* TiWO4 in Cmmm, No. 65, ε_biax = +2.4% in the (001) plane: DFT-PBEsol mean density of states in a window of roughly ±0.2 eV centred on EF 0.627 states/eV per atom
* Au5Sb in R32, +1.6% biaxial strain in the (0001) plane, other dimensions held: WC mean density of states in a window of roughly ±0.2 eV centred on EF 0.270 states/eV per atom
* CaAl2Ge2 in P-3m1, No. 164, +1.6% strain applied along the [0001] axis: DFT-r2SCAN mean density of states in a window of roughly ±0.2 eV centred on EF 0.054 states/eV per atom
* TiTaSiGe in Pmmm, No. 47, -3% biaxial strain in (010), no Poisson relaxation: DFT-PBE mean density of states in a window of roughly ±0.2 eV centred on EF 0.438 states/eV per atom, total energy per atom referenced to zero strain 42.52 meV per atom, average in-plane normal stress (+ tensile, − compressive) -15.27 GPa
* hcp copper: DFT-PBEsol mean density of states in a window of roughly ±0.2 eV centred on EF 0.340 states/eV per atom, average electron speed at the Fermi level 9.408 10⁵ m/s
* AgInCuSn in Pm, No. 6, under 2 GPa pressure: DFT-PBEsol mean density of states in a window of roughly ±0.2 eV centred on EF 0.353 states/eV per atom
* silver indium oxide (AgInO2) in R-3m, No. 166: DFT-PBE (remark: doubtful) mean density of states in a window of roughly ±0.2 eV centred on EF 0.081 states/eV per atom
* MoPt2Ni2Si4 in P3m1: RPBE mean density of states in a window of roughly ±0.2 eV centred on EF 0.662 states/eV per atom
* Mg2Co3Ni3C2 in P4mm, No. 99: DFT-PBEsol mean density of states in a window of roughly ±0.2 eV centred on EF 0.680 states/eV per atom, relative energy vs. Pmmm ordering 5.660 meV per atom
* LiBiPb2O6 in P4/mmm: DFT (LDA) (remark: doubtful) mean density of states in a window of roughly ±0.2 eV centred on EF 0.093 states/eV per atom
* W7Mo in P-4m2, -1.6% uniaxial strain along [001]: DFT-r2SCAN mean density of states in a window of roughly ±0.2 eV centred on EF 0.305 states/eV per atom
* LaCo2GeSi in I4mm, No. 107: DFT-PBEsol mean density of states in a window of roughly ±0.2 eV centred on EF 0.842 states/eV per atom
* WMoSb2I2 in P-6m2, No. 187: rev-vdW-DF2 mean density of states in a window of roughly ±0.2 eV centred on EF 0.965 states/eV per atom
* InBAsSb in R3m, No. 160: DFT-PBE mean density of states in a window of roughly ±0.2 eV centred on EF 0.352 states/eV per atom, average electron speed at the Fermi level 8.764 10⁵ m/s
* V5C2N3 in R-3m, on the lattice of Nb5C2N3: DFT-PBE mean density of states in a window of roughly ±0.2 eV centred on EF 1.024 states/eV per atom, spin polarisation of the electronic states near the Fermi level 50.44 %, highest spin moment of any atom 1.319 Bohr magnetons
* Fe4CoO5 in I4/mmm, No. 139: AM05 mean density of states in a window of roughly ±0.2 eV centred on EF 0.714 states/eV per atom, spin polarisation of the electronic states near the Fermi level -93.24 %, highest spin moment of any atom 3.687 Bohr magnetons